According to r2SCAN+rVV10, In<sub>2</sub>Sb<sub>3</sub> in R-3m, rhombohedral has a formation energy from the elements of -0.05 eV per atom.
At the hybrid DFT (HSE06) level, CaLa3Mn4O12 in Pm shows a calculated spin-resolved band gap (one channel) of 4.85 eV.
According to DFT (r2SCAN), HfMn<sub>4</sub>B<sub>2</sub> in Cmmm, orthorhombic has a bulk modulus B of 156 GPa.
According to DFT (r2SCAN), ScNi3Ge2 in P63/mmc has an imaginary part of the interband dielectric function at 3 eV of 11 and an imaginary part of the interband dielectric function at 5 eV of 8.1.
At the DFT (r2SCAN) level, Ba<sub>2</sub>Pd<sub>2</sub>Sn in C2/c, monoclinic shows an average volume of barium atoms by Bader partitioning of 27.6 Å³, an average volume of palladium atoms by Bader partitioning of 26.6 Å³ and an average volume of tin atoms by Bader partitioning of 31.8 Å³.
At the DFT (r2SCAN) level, Ni<sub>13</sub>Al<sub>2</sub> in P-1, triclinic shows a formation energy from the elements of -0.18 eV per atom.
According to DFT (r2SCAN), Ti<sub>2</sub>Ta<sub>2</sub>Ir in I4/mmm, tetragonal has an unscreened Drude plasma energy of 5.32 eV, a smallest principal Drude plasma energy ħω_p of 2.64 eV, a lowest-energy plasmon of 13.66 eV, a negative of the ratio of the real to the imaginary part of the permittivity at 633 nm of 0.34, a solar absorptivity of the opaque material of 36 % and a luminous transmittance T<sub>lum</sub> for a 10 nm thin film of 22 %.
At the r2SCAN+U+rVV10 level, Na<sub>3</sub>Tl<sub>3</sub>NiBr<sub>8</sub> in R-3m, rhombohedral shows a Ni-site μ<sub>spin</sub> magnitude (incl. SOC) of 1.67 μB.